Calculated properties

Crystal  Symmetry  System  Functional  Remark  Formation energy [eV]
Ca2PtPd3Al4  P-4m2  neutral Ca-on-Al antisite (site 3 of 3), 40-atom cell, from the pure elements  DFT (PBEsol)  -  1.43
VNi$_{14}$Ge  P4/mmm  neutral germanium on the nickel site (site 4 of 5), 32-atom cell, chemical potentials of the pure elements  DFT (PBEsol)  -  0.01
ScGa$_{2}$AlN$_{4}$  Cmmm  neutral scandium vacancy, 32-atom cell, chemical potentials of the pure elements  r2SCAN meta-GGA  -  9.00
Mg$_{2}$Pd  I4$_{1}$/amd  neutral palladium vacancy, magnesium-rich, 48 atoms/cell  PET-OMAD-S (machine-learned potential)  -  0.35
In$_{5}$AlAs$_{6}$  P-1  neutral indium vacancy (site 3 of 3), 36-atom cell, chemical potentials of the pure elements  HSE06 hybrid DFT  doubtful: it includes the strain energy of another functional's geometry  1.12
SrNi$_{2}$Al$_{9}$  P6/mmm  neutral nickel vacancy, 24-atom cell, chemical potentials of the pure elements  HSE06 hybrid DFT  doubtful: it includes the strain energy of another functional's geometry  2.17
antifluorite Mg$_{2}$Ge  Fm-3m  neutral magnesium on the germanium site, germanium-rich, 24 atoms/cell  DFT (PBEsol)  -  3.00
Ga4P2AsSb  Pm  neutral Ga-on-As antisite, 32-atom cell, from the pure elements  PET-OMat-S (machine-learned potential)  -  1.54
Nb$_{2}$F$_{5}$  Im-3m  neutral interstitial niobium, niobium-rich, 42 atoms/cell  DFT (PBEsol)  -  2.31
Pd$_{6}$Ag$_{5}$Sn  P2/m  neutral silver on the palladium site (next to 6 Ag, 4 Pd and 2 Sn), 24-atom cell, chemical potentials of the pure elements  r2SCAN meta-GGA  -  0.42
TiPdNiSn  F-43m  neutral nickel on the palladium site, 32-atom cell, chemical potentials of the pure elements  MS2  doubtful: it includes the strain energy of another functional's geometry  0.37
Cd$_{3}$HgS$_{4}$  P1  neutral cadmium vacancy (site 4 of 6), 32-atom cell, chemical potentials of the pure elements  HSE06 hybrid DFT  doubtful: it includes the strain energy of another functional's geometry  5.24